Simulation summary

SnSe, sheet, +2% biaxial strain in its plane by GLLB-SC (remark: doubtful: the k-points may have missed a band edge, or a crossing of bands) → calculated band gap 1.7 eV
WReS2Se2 in P-6m2 by PBEsol → calculated band gap 0.0 eV